compound, symmetry, functional, result
CsAcTe2, R-3m, r2SCAN+rVV10, net spin moment 0.00 μB per atom
Tl2MgCl4, I4/mmm, r2SCAN meta-GGA, heat of formation -1.61 eV per atom